DFT results

With DFT-PBEsol, we obtain for Pt1 Si1 Zr1 (P4/nmm, #129) a DOS within ~0.4 eV of EF of 0.657 states/eV per atom and an E − E(F-43m ordering) of 546.3 meV per atom. Calculations on Hf2 N3 Ti1 (P2/m, #10) with DFT-PBE yield a DOS within ~0.4 eV of EF of 0.367 states/eV per atom. With DFT-PBEsol, we obtain for Mo2 Nb1 Se8 W1 (Pmm2, #25) (+3% biaxial strain in the (010) plane) (remark: doubtful) a DOS within ~0.4 eV of EF of 0.265 states/eV per atom. With DFT-PBE, we obtain for Ba2 Nb3 O9 Sr1 (P-3m1, #164) (on the lattice of Ba2SrTi3O9) a DOS within ~0.4 eV of EF of 0.229 states/eV per atom. With BLYP, we obtain for CuCoOS (Cm) a DOS within ~0.4 eV of EF of 0.768 states/eV per atom and a largest atomic spin magnetic moment of 2.211 μB. Calculations on zirconium diarsenide (Pnma, #62) with rSCAN yield a DOS within ~0.4 eV of EF of 0.163 states/eV per atom. Calculations on Ga3 Sb3 Se4 Te5 (Cm, #8) with PBE+D3(BJ) yield a DOS within ~0.4 eV of EF of 0.287 states/eV per atom. Calculations on Ag2 Au9 Cu1 In3 (P3m1, #156) with DFT-r2SCAN yield a DOS within ~0.4 eV of EF of 0.306 states/eV per atom. With DFT-r2SCAN, we obtain for Al3 C5 Hf3 (P63/mmc, #194) a DOS within ~0.4 eV of EF of 0.075 states/eV per atom. Calculations on Mo3 Si8 W1 (C2/m, #12) with DFT (LDA) yield a DOS within ~0.4 eV of EF of 0.123 states/eV per atom. With DFT-PBEsol, we obtain for FeGeSi (Ima2) (spins alternating (100) planes) (remark: doubtful) a DOS within ~0.4 eV of EF of 0.809 states/eV per atom. Calculations on Bi1 Sb5 Tl6 (P-4m2, #115) (on the lattice of In6Sb5Bi) with optB88-vdW (remark: doubtful) yield a DOS within ~0.4 eV of EF of 0.187 states/eV per atom.